Calculated properties

Compound, System, Theory, Remark, Result
near-interface C_O plus H in an a-Al2O3/a-InGaZn4O7 stack, 0.3 Å into the amorphous Al2O3 from interface 1, r2SCAN, one site in one model; a metastable level in HSE06; the same calculation in HSE06 missed its lab check, thermodynamic transition level ε(+2/+1) relative to the valence band maximum of amorphous InGaZn4O7 0.51 eV; thermodynamic transition level ε(0/-1) relative to the valence band maximum of amorphous InGaZn4O7 1.03 eV
In_i point defect near the interface of a-HfO2 on a-InGaZn4O7, "6.0 Å into the amorphous HfO2 from interface 1, bonded to 6 O at charge +3, bonded to 1 Hf + 3 O at charge +1", TASK, one site in one model; one charge is only metastable; not converged with the cell's size; the same calculation in HSE06 missed its lab check, thermodynamic transition level ε(+3/+2) relative to the valence band maximum of amorphous InGaZn4O7 3.53 eV; thermodynamic transition level ε(+2/+1) relative to the valence band maximum of amorphous InGaZn4O7 2.58 eV